DFT results

DFT (PBEsol) gives nickel carbide (Ni₃C) (R3̄c) ((0001) plane strained biaxially by +1.2%) a frequency of the lowest Γ-point optical mode (negative values denote imaginary frequencies) of 133.4 1/cm.
HSE06 hybrid DFT predicts that magnesium germanium nitride (MgGeN₂) (P6₃/mmc) (lattice fixed to that of FeGeN₂) has a frequency of the lowest Γ-point optical mode (negative values denote imaginary frequencies) of -146.7 1/cm.
HISS predicts that TaCuZn₂ (P4/mmm) has a frequency of the lowest Γ-point optical mode (negative values denote imaginary frequencies) of 117.8 1/cm.
MACE-MPA-0 (machine-learned potential) predicts that CuAl (P6/mmm) has a frequency of the lowest Γ-point optical mode (negative values denote imaginary frequencies) of 51.71 1/cm.
r2SCAN meta-GGA gives NbAu₂ (I4/mmm) a frequency of the lowest Γ-point optical mode (negative values denote imaginary frequencies) of 76.48 1/cm.
r2SCAN+rVV10 gives FeC₂N₂S₂ (C2/m) ([100] axis strained by +1.5%, remaining dimensions unchanged) (remark: not the ground state) a frequency of the lowest Γ-point optical mode (negative values denote imaginary frequencies) of 125.7 1/cm.
DFT (PBEsol) predicts that Ge₃C (P6₃mc) has a frequency of the lowest Γ-point optical mode (negative values denote imaginary frequencies) of 50.34 1/cm, a basal-plane ρ_e-ph at 300 K of 44.30 μΩ-cm, a c-axis electron-phonon resistivity at 300 K of 160.4 μΩ-cm, an electron-phonon coupling constant λ of 0.466 and an electronic mean free path ℓ at 300 K of 5.719 nm.
MACE-MPA-0 (machine-learned potential) predicts that HfRhCo₄ (F4̄3m) has a frequency of the lowest Γ-point optical mode (negative values denote imaginary frequencies) of 95.85 1/cm.